Simulation summary

- triclinic Al3SiCP2N in P1: revM06 (remark: doubtful: it includes the strain energy of another functional's geometry) energy relative to the Pm order with 62% unlike pairs 130.7 meV/atom